Computed values

Crystal  Symmetry  Case  Theory  Result
orthorhombic trichromium dicarbide  Cmcm  Si_C (6-fold site), site fraction 1/12  r2SCAN meta-GGA  cell parameter a 2.846 angstrom; lattice parameter b 9.300 angstrom; unit cell dimension c 6.967 angstrom; average bond length at the dopant site (6 nearest neighbors) 2.200 angstrom; ΔV/V (per-atom volumes) 4.564 %
hexagonal MgAuIn  P-62m  -  r2SCAN meta-GGA  cell parameter a 7.779 angstrom; unit cell dimension c 3.449 angstrom
trigonal Rb3NaBe2F8  P-3m1  Li_Be, x_Li = 12.5%  r2SCAN meta-GGA  cell parameter a 5.753 angstrom; unit cell dimension c 7.470 angstrom; average bond length at the dopant site (4 nearest neighbors) 1.865 angstrom; ΔV/V (per-atom volumes) 1.333 %
orthorhombic Sr2Pt4Zn3Ga  C222  Au_Zn (4-fold site), site fraction 1/9  r2SCAN meta-GGA  cell parameter a 6.073 angstrom; lattice parameter b 6.123 angstrom; unit cell dimension c 10.55 angstrom; average bond length at the dopant site (4 nearest neighbors) 2.685 angstrom; ΔV/V (per-atom volumes) 0.826 %
rhombohedral Y8CN3  R-3m  La_Y (next to 3 N), site fraction 1/32  r2SCAN meta-GGA  cell parameter a 7.084 angstrom; unit cell dimension c 17.89 angstrom; average bond length at the dopant site (3 nearest neighbors) 2.624 angstrom; ΔV/V (per-atom volumes) 0.782 %
tetragonal NbMo2CrN2  P4mm  -  GGA-PBEsol  cell parameter a 3.031 angstrom; unit cell dimension c 7.566 angstrom; D_calc 8.713 g/cm^3; avg. NN distance rNN 2.075 angstrom; average distance between each Mo atom and its closest neighbour 2.070 angstrom
monoclinic Pt8PdCu2  C2/m  -  r2SCAN meta-GGA  cell parameter a 13.98 angstrom; lattice parameter b 3.881 angstrom; unit cell dimension c 6.139 angstrom; D_calc 18.52 g/cm^3; avg. NN distance rNN 2.682 angstrom; β (conventional cell) 105.0 deg
triclinic Cu5SbAs2Se8  P1  widely separated impurity pair  r2SCAN meta-GGA  cell parameter a 7.816 angstrom; lattice parameter b 7.814 angstrom; unit cell dimension c 12.77 angstrom; closest separation of the Sb atom pair 5.874 angstrom
monoclinic zirconium trialuminide  C2/m  -  r2SCAN meta-GGA  cell parameter a 5.650 angstrom; lattice parameter b 5.652 angstrom; unit cell dimension c 9.069 angstrom
orthorhombic copper germanium selenide  -  Sn_Se (next to 2 Cu and 2 Ge), site fraction 1/15  r2SCAN meta-GGA  cell parameter a 4.003 angstrom; lattice parameter b 11.69 angstrom; unit cell dimension c 5.605 angstrom; average bond length at the dopant site (4 nearest neighbors) 2.634 angstrom; ΔV/V (per-atom volumes) 1.345 %
orthorhombic SrYCuSeTe2  Cmcm  Bi_Te, site fraction 1/12  r2SCAN meta-GGA  cell parameter a 4.265 angstrom; lattice parameter b 14.41 angstrom; unit cell dimension c 10.83 angstrom; mean dopant–nearest-neighbour distance 2.684 angstrom; ΔV/V (per-atom volumes) -0.025 %
trigonal BaNbP2O8  P-3m1  -  r2SCAN meta-GGA  cell parameter a 5.251 angstrom; unit cell dimension c 7.422 angstrom
cubic TaNi4Cu  F-43m  Al_Ni, site fraction 1/16  r2SCAN meta-GGA  cell parameter a 6.580 angstrom; average bond length at the dopant site (6 nearest neighbors) 2.307 angstrom; ΔV/V (per-atom volumes) 1.263 %
monoclinic MnZn2O3  Cc  F_O (site 1 of 3), site fraction 1/18  r2SCAN meta-GGA  cell parameter a 5.676 angstrom; lattice parameter b 9.841 angstrom; unit cell dimension c 5.634 angstrom; average bond length at the dopant site (4 nearest neighbors) 2.185 angstrom; ΔV/V (per-atom volumes) 1.613 %
cubic SrCa7  Fm-3m  -  r2SCAN meta-GGA  cell parameter a 11.28 angstrom
orthorhombic NiBi2O6  Pnnm  -  r2SCAN meta-GGA  cell parameter a 5.298 angstrom; lattice parameter b 5.574 angstrom; unit cell dimension c 8.448 angstrom